First-principles data

| Crystal | System | Functional | Remark | Specific resistance of one spin channel alone (spin up) [fΩ m²] | Specific resistance of one spin channel alone (spin down) [fΩ m²] |
|---|---|---|---|---|---|
| Mn at the Σ3 (112)[1-10] symmetric tilt grain boundary in fcc Ir | substituting for Ir, 1.38 solute atoms per nm² | LDA + Landauer transport | the same calculation in r2SCAN missed its lab check on pure metals' clean boundaries; what a magnetic solute adds depends strongly on the functional; may not be converged | 1.15 | 1.24 |
| cobalt substituting for Sc at the Σ11 (113)[1-10] symmetric tilt grain boundary in L1₂ Al3Sc | 0.9 solute atoms per nm² | r2SCAN + Landauer transport | this method missed its lab check on pure metals' clean boundaries; the functionals differ widely on the added resistance; what a magnetic solute adds depends strongly on the functional; the functionals differ on the solute's moment; may not be converged | 3.21 | 3.20 |
| Co substituting for Al at the Σ5 (210)[001] symmetric tilt grain boundary in CsCl-type NiAl | 5.45 solute atoms per nm² | PBEsol + Landauer transport | the same calculation in r2SCAN missed its lab check on pure metals' clean boundaries; what a magnetic solute adds depends strongly on the functional; may not be converged | 2.00 | 2.90 |